Computed values

Nb (space group Im-3m, No. 229), stretched along [100], otherwise unconstrained | DFT-r2SCAN (remark: past the first instability in r2SCAN) | minimum Nb–Nb distance at maximum stress among atoms that are neighbors in the unstrained crystal: 2.95 Å | largest separation of initially neighboring niobium atoms at the highest stress reached: 3.88 Å